Simulation summary

Crystal & Symmetry & Case & Method & Remark & Result \\
\hline
surface reaction MoO$_2$(HBr)(NH)(ads) → MoO$_2$(NH)(ads) + HBr(ads) on Mo/N-terminated β-Mo$_2$N(001) & - & - & r2SCAN+rVV10//rev-vdW-DF2 & the same calculation in rev-vdW-DF2 missed its lab check; only an estimate, as no saddle converged & transition-state energy relative to the adsorbed reactant 0.58 eV \\
ligand exchange reaction [Ru(H$_2$O)$_6$]³⁺ + C$_7$H$_5$O$_2$⁻ → [Ru(C$_7$H$_5$O$_2$)(H$_2$O)$_5$]²⁺ + H$_2$O in water & - & ligand, in any protonation state: benzoate & r2SCAN-D4/SMD//B3LYP-D4 with 12 explicit outer waters & the same calculation in ωB97M-V/SMD missed its lab check; the method's mean absolute error on like measurements is 1.9 log units & log10 K$_{assoc}$ at T = 25 °C 7.2 \\
HfSiO4 & I41/amd & Al on Si's site, net spin 1 μB at charge 0 and 0 μB at charge -1 & r2SCAN + one-dimensional multiphonon theory with HSE06 coupling & the same atoms are lower as another defect; from an extrapolated curve; near or past the s-wave limit, so it only shows fast capture; such values missed their lab check badly, and real capture can be far faster & σ$_p$ (direct multiphonon, 300 K, q = -1) 2.7e-13 cm² \\
gas-phase reaction Al(CH3CH(CH3)O)(CH3)2 + Si(OCH3)(OSiH3)3 → Al(CH3O)(CH3)2 + Si(OSiH3)3(OCH(CH3)2) & - & second reactant: a molecular model of a methoxy group; surface modeled: silica & collision-limit rate theory on PW6B95-D3(BJ)//ωB97X-D3(BJ) & not checked against measurements; no saddle was found, and the real rate may be far lower; the pair has a much lower bound form, so the molecule may stay on the site instead & base-10 logarithm of an upper limit to the limiting high-pressure rate constant k$_∞$ in cm³ molecule⁻¹ s⁻¹ at 100 °C -10.2; base-10 logarithm of an upper limit to the limiting high-pressure rate constant k$_∞$ in cm³ molecule⁻¹ s⁻¹ at 200 °C -10.2; base-10 logarithm of an upper limit to the limiting high-pressure rate constant k$_∞$ in cm³ molecule⁻¹ s⁻¹ at 300 °C -10.2; base-10 logarithm of an upper limit to the limiting high-pressure rate constant k$_∞$ in cm³ molecule⁻¹ s⁻¹ at 400 °C -10.2 \\
gas-phase addition of SiH$_2$Cl$_2$ to MoOCl$_4$ to form Mo(SiH$_2$ClO)Cl$_5$ & - & - & transition-state theory with Eckart tunneling on CCSD(T)//ωB97X-D3(BJ) & not checked against measurements; may be far slower at low pressure; its basis overbinds saddles with such heavy atoms, so the barrier is probably too low & log10 of the bimolecular rate constant in cm³/(molecule·s) at 100 °C (high-pressure limit) -31.7; log10 of the bimolecular rate constant in cm³/(molecule·s) at 200 °C (high-pressure limit) -28.2; log10 of the bimolecular rate constant in cm³/(molecule·s) at 300 °C (high-pressure limit) -25.9; log10 of the bimolecular rate constant in cm³/(molecule·s) at 400 °C (high-pressure limit) -24.3 \\
NH$_3$(ads) on IrSi(011) (b < a < c setting) with outermost Si layer & - & - & r2SCAN+rVV10//rev-vdW-DF2 & the same calculation in rev-vdW-DF2 missed its lab check on binding energies & harmonic free energy of adsorption at 10 Pa and 200 °C -0.33 eV; harmonic free energy of adsorption at 10 Pa and 300 °C -0.11 eV; harmonic free energy of adsorption at 10 Pa and 400 °C 0.11 eV \\
the reaction Ir(C2H4)2Cp(g) + 49/2 O3(g) → Ir(s) + 9 CO2(g) + 49/2 O2(g) + 13/2 H2O(g) & - & - & ωB97M(2) with measured sublimation enthalpies & the same calculation in ωB97M-V missed its lab check & change in enthalpy on reaction, ΔH, at 298 K -99.08 eV \\
Si(111):Cl (1 Cl per top Si) & - & etch step (*Si)3SiCl + MeOH(g) → (*Si)3Si(OCH3) + HCl(g) (MeOH replacing Cl), supercell cross-section 1.15 nm² & r2SCAN+rVV10 & this method missed its lab check on barriers & reaction barrier measured from the adsorbed initial state 1.70 eV; E$_{TS}$ (relative to separated reactants) 1.48 eV; reverse activation energy relative to the adsorbed products 1.61 eV; largest forward energy span between any two states of the reaction profile, including desorption 1.70 eV \\
O vacancy near the interface of SiO$_2$ on Si$_{0.75}$Ge$_{0.25}$(110) strained to Si & - & 2-coordinated site (all Si) in amorphous SiO$_2$, 4.7 Å away from interface 2 & HISS & one site in one model; one charge is only metastable; the same calculation in HSE06 missed its lab check & thermodynamic charge-state transition energy (+2/0) from the valence band top of Si$_{0.75}$Ge$_{0.25}$ -1.11 eV; thermodynamic charge-state transition energy (+1/0) from the valence band top of Si$_{0.75}$Ge$_{0.25}$ -2.69 eV \\
Zr replacing Al at the 180° (11$\bar{2}$0) DW in wurtzite-phase AlN & - & armchair 180° wall, charge state +1, A = 107 Å² per defect, wall moved as a whole and held flat & PBEsol on r2SCAN+rVV10 geometries & not checked against measurements & clean-wall barrier for an equal wall area 1.873 eV \\
gas-phase reaction MoMeF5 → MoF5 + Me & - & - & ωB97M-V//PBE0-D3(BJ) & - & bond dissociation enthalpy (BDE) at 298 K 101.5 kJ mol⁻¹; reaction Gibbs free energy at 298 K and 1 bar 48 kJ mol⁻¹; reaction Gibbs free energy at 500 K and 1 bar 13 kJ mol⁻¹; reaction Gibbs free energy at 700 K and 1 bar -22 kJ mol⁻¹ \\
β-Ga$_2$O$_3$ & - & Ag$_\text{Ga}$, Ga site, CN = 6 (O), d$_{avg}$ = 2.00 Å, M = 2 μB (q = 0), 1 μB (q = -1) & HSE06 & - & mass-weighted displacement ΔQ between charge states 0 and -1 2.05 amu^½ Å; maximum atomic displacement between charge states 0 and -1 0.26 Å \\
monoclinic ZrO$_2$ & - & V$_\text{O}$–C$_\text{O}$, charge +1, spin 1/2, on the O site with 4 Zr at a mean 2.21 Å and the O site with 3 Zr at a mean 2.09 Å, about C1 symmetry, nucleus: Zr with 6 O at 2.07 to 2.24 Å and 1 C at 2.38 Å, 2.38 Å from the atom with the most spin & PBEsol on HSE06 geometries & this charge is never the stable one; the isotropic part is numerically unsure by about 3 MHz; the isotropic part lacks core polarization & ⁹¹Zr isotropic hyperfine coupling constant -40.1 MHz \\
clean (0001) facet of Ru & - & reaction MoCl5 → MoCl4* + Cl* at a full inhibitor layer of acetic acid (bound by AcOH → C2H3O2* + ½ H2; 7.6 per nm²), simulation cell cross-section 1.57 nm² & rev-vdW-DF2//r2SCAN+rVV10 & not checked against measurements; the adsorbed precursor is ionized, so this holds only at about one per cell; the inhibitors move aside, over an unknown barrier & energy barrier with respect to the adsorbed state 2.35 eV \\
TiZrPb$_2$O$_6$ & R3m & Cr$_\text{Zr}$ & HSE06 & a further charge may be stable; this method missed its lab check & highest stable defect charge state 2 e; minimum stable charge state -1 e \\
gaseous PHF & - & name: fluorohydridophosphorus & B2GP-PLYP-D3(BJ)//ωB97X-D3(BJ) & not checked against measurements & ionization energy without geometry relaxation 9.49 eV; IP_ad 9.36 eV; EA_vert 0.79 eV; adiabatic electron affinity EA_ad 0.92 eV; anion vertical electron detachment energy (VEDE) 1.03 eV \\
an O vacancy with added H near the interface of amorphous Al2O3 on amorphous InGaZn4O7 & - & 0.1 Å into the amorphous Al2O3 from interface 1 & TASK & one site in one model; one charge is only metastable; the glass itself may hold the carrier; the passivant doesn't stay bonded at the defect; a nearby site is lower; a lower state of another sort isn't counted; includes a wider rearrangement of the stack; its depth differs with its charge; the same calculation in HSE06 missed its lab check & (+3/+2) charge transition level above the a-InGaZn$_4$O$_7$ VBM 3.10 eV \\
amorphous oxide with a metal composition of In:Ga:Zn = 3:2:1 & - & O atom (bonded to 2 In and 1 Ga; 2.83 Å from the defect) at an O vacancy holding one H (charge +1; as H on metal; the missing O was bonded to 3 In and 1 Ga; nearest metals In at 1.9 Å, In at 2.2 Å, In at 2.6 Å, Ga at 2.7 Å and In at 3.8 Å) & r2SCAN & not checked against measurements; a learned potential made the glass; without the cell's charged background, about 0.2 eV higher per unit of positive charge; with the core hole its sign may differ & initial-state ΔBE(O 1s) vs. the O mean in the defect-free film 0.08 eV; initial-state ΔBE(O 1s) vs. the same atom without the defect 0.14 eV \\
Ce-doped Pca21 HfO$_2$, 12.5% of cation sites, with (100)-layered dopants occupying adjacent cation planes in sequence & - & mechanically free Hf$_{28}$Ce$_4$O$_{64}$ cell, single-domain switching, spacer layers turning polar and polar layers nonpolar & r2SCAN & not checked against measurements; another path to the same state is lower & ferroelectric switching barrier 58.2 meV per formula unit \\
single Rh adatom on freestanding monolayer graphene with a divacancy edged by 4 alternating N and O dopants & - & - & r2SCAN+rVV10 & not checked against measurements; leaving the opening costs more & activation energy for penetration of the sheet from its lowest-energy site 1.59 eV \\
SiCl$_3$N(CH$_3$)$_2$* → N(CH$_3$)$_2$* + SiCl$_3$* over Ni-terminated δ-Ni$_2$Si (100) (b < a < c) & - & - & optB88-vdW//rev-vdW-DF2 & not checked against measurements & reaction energy relative to isolated adsorbed species, without coadsorbate interactions -0.43 eV \\
a-In$_2$O$_3$ & - & O atom (bonded to 3 In; 2.81 Å from the defect) at interstitial H (charge -1; as a hydroxyl; nearest metals In at 2.6 Å, In at 2.7 Å, In at 3.0 Å, In at 3.1 Å and In at 3.2 Å) & r2SCAN & such values missed their lab check; a learned potential made the glass; it may ionize in a larger cell; metals trap two of the electrons, and in HSE06 such forms are almost never as stable as charge +1; includes a lasting rearrangement of the glass & ¹⁷O C_Q 5.31 MHz; EFG asymmetry parameter η 0.46 \\
H interstitial in low-density amorphous InGaZnO$_4$ (5.24 g/cm³) & - & in charge state +1, bonded as H–O(Zn)(In)2 with O–Zn 2.11 Å and O–In 2.28, 2.37 Å, next O 2.17 Å from H & r2SCAN & a learned potential made the glass; this method's wavenumbers just missed their lab check & harmonic vibrational frequency of the O-H stretch 3584 1/cm; oxygen–hydrogen bond length 0.975 Å; net charge on H by Bader partitioning 0.59 e \\
TiN (100), bare & - & reaction RuCp2 → C10H9Ru* + H* (by C-H scission, with the H going to the surface's N; RuCp2 = bis(cyclopentadienyl)ruthenium) at a full inhibitor layer of acetylacetone (enol) (bound by Hacac → C5H7O2* + ½ H2; 3.4 per nm²), less one molecule per cell,, 1.78 nm² surface unit cell, gas-phase pressure of 10 Pa & transition-state theory on r2SCAN+rVV10 & not checked against measurements; with estimated vibrations & Arrhenius activation energy referenced to the adsorbed state at 250 °C 2.13 eV; log10 of the first-order pre-exponential factor for reaction of the adsorbed species in s⁻¹ at 250 °C 12.8; log10(k/s⁻¹) from the adsorbed state at 250 °C -7.7; lg(k$_{rev}$/s⁻¹), T = 250 °C 8.1; log10(forward TOF / s⁻¹) at 250 °C, without the back reaction -15.5 \\